Calculated properties

When CoCuSn2 [P-6m2] (-2% uniaxial strain along [11-20]) is calculated with PET-MAD-S 1.6 (machine-learned potential), the total energy per atom referenced to zero strain is 1.050 meV/atom and the stress along the uniaxial loading direction (positive for tension) is -1.039 GPa.

We ran GFN1-xTB (tight binding) on NiCo3Si8 [Cmmm, #65] (+1% uniaxial strain along [100]) and found that its total energy per atom referenced to zero strain is 0.386 meV/atom and its stress along the uniaxial loading direction (positive for tension) is 1.236 GPa.